Calculated properties

When ScTi3Ni8 in R3m is calculated with HSE06, the calculated band gap Eg is 0.0 eV.